Simulation summary

GaSe (P-6m2), neutral Ga vacancy (site 2 of 2), under -0.75% of biaxial strain in the (0001) plane, 32-atom cell / PBE+D3(BJ) / mean outward displacement of first-shell atoms from the defect site -0.469 Å / max. displacement of host atoms 0.900 Å
C4 Nb1 Ta2 W1 (P3m1, no. 156), neutral W vacancy, 32 atoms per supercell / DFT-PBEsol / mean outward displacement of first-shell atoms from the defect site 0.026 Å / max. displacement of host atoms 0.152 Å